Simulation summary

* TlMnSbCl<sub>6</sub> in P312: r²SCAN+U+rVV10 electrons per atom (filled shells, Tl 6s) 2.0, band centre from the valence band top (filled shells, Tl 6s) -3.26 eV, electrons per atom (filled shells, Tl 6p) 0.7, electrons per atom (filled shells, Mn 3d) 5.2, band centre from the valence band top (filled shells, Mn 3d) -3.03 eV, electrons per atom (filled shells, Sb 5s) 2.0
* Na<sub>4</sub>ScPu<sub>3</sub>Se<sub>8</sub> in R-3m: r²SCAN+rVV10 energy above hull 7 meV/atom, cohesive energy 4.37 eV/atom, density 6.12 g/cm³, formation energy with spin-orbit coupling -1.764 eV/atom
* La<sub>11</sub>Zn<sub>4</sub>Al<sub>9</sub> in Cmmm: r2SCAN meta-GGA mean Bader basin volume (La) 25.1 Å³, mean Bader basin volume (Zn) 23.1 Å³, mean Bader basin volume (Al) 28.8 Å³
* Sc<sub>3</sub>Co<sub>2</sub>Sn<sub>3</sub> in Cmcm: r2SCAN meta-GGA largest spin moment within a sphere 1.14 μB
* K<sub>6</sub>SnI<sub>8</sub> in Fm-3m: r²SCAN+rVV10 electron effective mass 0.71 electron masses
* Rb3OI in P63/mmc: r²SCAN+rVV10 volume 34.2 Å³ per atom
* KGdGe<sub>2</sub>O<sub>6</sub> in C2/c: HSE06 hybrid DFT calculated least direct gap 5.39 eV
* NiP<sub>4</sub> in C2/m: r2SCAN meta-GGA states at the Fermi level 0.52 per eV per atom
* CsHTe in Amm2: r2SCAN meta-GGA r2SCAN gap without the coupling 0.78 eV
* SrNi<sub>2</sub>Sn<sub>2</sub> in P4/nmm: r2SCAN meta-GGA nearest neighbours (Ni–Sn) 2.56 Å, nearest neighbours (Sr–Ni) 3.36 Å
* PtSi<sub>4</sub>P<sub>4</sub> in P1: r²SCAN shifted to the HSE06 gap refractive index at 589 nm (at 12° from b) 3.74, refractive index at 589 nm (at 35° from c) 3.73, refractive index at 589 nm (at 55° from c) 4.11
* CeHBr<sub>2</sub> in R3m: r²SCAN+rVV10 formation energy -1.74 eV per atom
* C18H34N4O6 in P-1: r²SCAN+rVV10 shifted to the HSE06 gap onset of direct absorption at 1 per μm 4.93 eV, calculated onset above band gap 0.00 eV, onset of direct absorption at 10 per μm 5.21 eV, direct absorption at 589 nm 0.00 per μm, efficiency of an ideal solar cell 0.5 μm thick by direct absorption 0.0 %
* RbCeZn<sub>2</sub>Cl<sub>8</sub> in R-3: HSE06 hybrid DFT calculated band gap 4.86 eV
* RuPd<sub>4</sub> in I4/m: r2SCAN meta-GGA mean Bader charge (Ru) 0.41 e, mean Bader charge (Pd) -0.10 e
* SrGa<sub>2</sub>Al<sub>6</sub> in P4/mmm: r2SCAN meta-GGA plasma frequency 6.18 eV, rms Fermi velocity 8.60 ×10⁵ m/s, resistivity times mean free path 12.0 ×10⁻¹⁶ Ω m², lowest plasma frequency 3.62 eV, highest plasma frequency 7.12 eV, resistivity times mean free path along best axis 9.27 ×10⁻¹⁶ Ω m²